The initial uptake of HfCl4 after the inhibitor pyridine (100 Pa; a full layer wherever it stays) on bare Cu(111) versus β-Si3N4(0001) with 6.0 OH and 6.0 NH per nm² (precursor at 10 Pa) was studied in transition-state theory on optB88-vdW//r²SCAN+rVV10 (no better than guessing on published processes) (remark: r2SCAN+rVV10 missed its lab check on sticking probabilities; first steps on ideal surfaces, not a film's selectivity; the limits are for a further step that takes 1 s or no time; the slab has a lower form; this approach missed its lab check on selectivity; uptake on Cu(111) is rough; uptake on hydroxylated Si3N4 may be too low), where its lower limit of log10 of the uptake rate on Cu(111) over that on hydroxylated Si3N4 (150 °C) equals -8.1, its lower limit of log10 of the uptake rate on Cu(111) over that on hydroxylated Si3N4 (250 °C) equals -9.6, its lower limit of log10 of the uptake rate on Cu(111) over that on hydroxylated Si3N4 (350 °C) equals -4.6, its upper limit of log10 of the uptake rate on Cu(111) over that on hydroxylated Si3N4 (150 °C) equals 6.5, its upper limit of log10 of the uptake rate on Cu(111) over that on hydroxylated Si3N4 (250 °C) equals 6.2 and its upper limit of log10 of the uptake rate on Cu(111) over that on hydroxylated Si3N4 (350 °C) equals 6.0.